DFT results

tetragonal ZrBa2S4 (I4/mmm), (110) surface, outermost layer half a plane of S, subsurface Ba2ZrS2 by r2SCAN+rVV10 => perpendicular relaxation of the outermost sulfur atoms away from the slab's central plane -0.27 Å
lanarkite (dilead oxide sulfate), (110) surface, outermost layer Pb, subsurface O by r2SCAN => perpendicular relaxation of the outermost lead atoms away from the slab's central plane -0.46 Å
cristobalite silicon(IV) oxide (P41212), (001) surface, outermost layer O, subsurface Si by r2SCAN => perpendicular relaxation of the outermost oxygen atoms away from the slab's central plane -0.11 Å
hexagonal lanthanum tribromide (P63/m), (10-10) surface, outermost layer Br, subsurface Br and La by r2SCAN+rVV10 => perpendicular relaxation of the outermost bromine atoms away from the slab's central plane 0.02 Å
monoclinic ZnMg5O6 (C2/m), (10-1) surface, outermost layer ZnMg5O6, subsurface ZnMg5O6 by r2SCAN => perpendicular relaxation of the outermost oxygen atoms away from the slab's central plane 0.02 Å, perpendicular relaxation of the outermost magnesium atoms away from the slab's central plane -0.03 Å, perpendicular relaxation of the outermost zinc atoms away from the slab's central plane -0.02 Å
orthorhombic red copper oxide (Cmcm), (110) surface, outermost layer Cu, subsurface O by r2SCAN => perpendicular relaxation of the outermost copper atoms away from the slab's central plane -2.03 Å
tetragonal Sn10Y11 (I4/mmm), (110) surface, outermost layer half a plane of Sn, subsurface 2 Sn and YSn2 by r2SCAN => perpendicular relaxation of the outermost tin atoms away from the slab's central plane 0.01 Å
cubic Fe2Sc (Fd-3m), (110) surface, outermost layer half a plane of Fe, subsurface ScFe by r2SCAN => perpendicular relaxation of the outermost iron atoms away from the slab's central plane -0.13 Å